Simulation summary

* tetragonal HfTa2Nb2N5 [I4mm, no. 107], +1.5% biaxial strain in the (001) plane: GGA-PBEsol lattice constant a 3.143 Å, lattice constant c 22.16 Å, density 12.08 g/cm³, mean distance to the nearest neighbour 2.185 Å, longest distance from N to its first shell of neighbours 2.340 Å, strain normal to the (001) plane -0.732 %
* tetragonal ZrSi5N8 [I-4, no. 82], -1.5% biaxial strain in the (001) plane: DFT-LDA lattice constant a 6.548 Å, lattice constant c 6.684 Å, density 3.983 g/cm³, mean distance to the nearest neighbour 1.743 Å, shortest distance from Si to its first shell of neighbours 1.693 Å, longest distance from Si to its first shell of neighbours 1.791 Å
* orthorhombic Sr3Mn8B6 [Fmmm, no. 69]: GGA-PBE lattice constant a 5.407 Å, lattice constant b 9.779 Å, lattice constant c 16.99 Å
* hexagonal B2NP [P-6m2, no. 187], at 1 GPa: r²SCAN+D3(BJ) lattice constant a 2.900 Å, lattice constant c 6.997 Å, density 2.170 g/cm³, mean distance to the nearest neighbour 1.674 Å, shortest distance from B to its first shell of neighbours 1.674 Å, longest distance from B to its first shell of neighbours 1.674 Å